compound, symmetry, method, real dielectric function ε_1(633 nm), ε_2 at 633 nm
Ca2 Li2 O10 Ta3, "I4/mmm, no. 139", DFT-r2SCAN, 2.1, 0.16